First-principles data

Formula & Symmetry & System & Functional & Volume per atom [Å3/atom] \\
\hline
tetragonal Nb$_2$Co & I4/mcm, No. 140 & -3% biaxial strain in the (110) plane & r2SCAN meta-GGA & 15.0 \\
monoclinic Bi$_2$Se$_2$IBr & Pm, No. 6 & - & PET-OMat-S+D3(BJ) (machine-learned potential) & 33.0 \\